r2SCAN+rVV10//rev-vdW-DF2 run on reaction Al(C2H5)3F* + RuF4* → Al(C2H5)2F* + Ru(C2H5)F4* on the Al-terminated RuAl(100) surface (remark: this method puts whole depositions too far uphill) finished: ΔE of reaction with adsorbates at infinite separation = -0.32 eV